DFT results

Q: What does the Boltzmann equation for a metal (r²SCAN, scaled by Ziman's formula, with PBEsol's spin-orbit correction) give for Ta2Zr3C5 (R-3m)?
A: The phonon-limited resistivity at 77 K from the Ziman formula (r2SCAN, including any spin-orbit correction) is 2.51 μΩ·cm.

Task: estimate the the Boltzmann equation for a metal (r²SCAN, scaled by Ziman's formula, with PBEsol's spin-orbit correction) result for Hf3GeN (Cmcm).
Answer: phonon-limited resistivity at 77 K from the Ziman formula (r2SCAN, including any spin-orbit correction) 5.27 μΩ·cm